Calculated properties

Crystal, Space group, Functional, Ratio of the two largest principal plasma energies (smaller/larger), Planar-surface αs [%], Visible light transmission (VLT) at 200 nm film thickness [%], −ε1/ε2 at 555 nm, 555 nm reflectivity [%], Reflectance contrast between polarisations at 555 nm [points]
ZrNi3Ga2, P6/mmm, DFT (r2SCAN), 0.38, 41, 0.00, 0.00, 49, 2